compound & symmetry & system & functional & remark & result \\
\hline
Co24OS32 & Cm & no spin & DFT (r2SCAN) & - & D_calc 5.10 g cm⁻³; E_coh per atom 4.15 eV per atom; D(E_F) 0.639 per eV per atom \\
Sr2BaO3 & P-3m1, no. 164 & Cu at an interstitial site (Cu_i) & a hydrogen-like model (on r2SCAN's band mass) & a hydrogen-like estimate & defect donor level below the conduction band edge 0.01 eV \\
MoZr5Ba24O36 & P-3, no. 147 & - & hybrid DFT (HSE06) & - & theoretical band gap E_g 1.9 eV \\
Pd5Se & C2/m, no. 12 & - & DFT (r2SCAN) & - & compression modulus 157 GPa \\
Cd2HgMgS4 & I-42m, no. 121 & - & r2SCAN+rVV10 & - & compression modulus 62 GPa \\
(015)-oriented Pd4Sc3Y2Si6 surface & Immm, no. 71 & - & DFT (r2SCAN) & - & E_surf 1.6 J/m2 \\
RuSrO4 & I41/a, no. 88 & - & r2SCAN, at 300 K with vibrations & - & equilibrium volume at room temperature (r2SCAN + phonons) 14.75 A^3/atom \\
Ni3Ba2 & P-3m1, no. 164 & - & r2SCAN+rVV10 & - & E_exf per unit area 42.2 meV Å⁻²; exfoliation energy without dispersion correction 33.0 meV Å⁻² \\
TiC2O6 & P21/c, no. 14 & - & r2SCAN+rVV10 & - & D_calc 2.87 g cm⁻³; E_compound − E_competing phases 41 meV atom⁻¹; E_coh per atom 6.17 eV per atom \\
GaZr4N3 & P63/mmc & (10-12) surface & DFT (r2SCAN) & - & work function φ 3.0 eV \\
HgAg2GeSe2S2 & Pc, no. 7 & carriers: holes & HSE06 with spin-orbit coupling where it matters, averaged at 300 K, over all directions & - & average hole effective mass (HSE06) 1.06 m_0 \\
Al2SeO6 & P42/mnm, no. 136 & - & hybrid DFT (HSE06) & - & magnetic moment 0.0 μB/atom \\